Calculated properties

Q: What does DFT (PBE) give for the (110) face of gamma-CuBr (space group #216) (6.1 Å slab)?
A: The mean distance to the nearest neighbour is 2.377 Å, the distance between the film's outermost nuclei is 4.636 Å and the shortest distance between two atoms is 2.348 Å.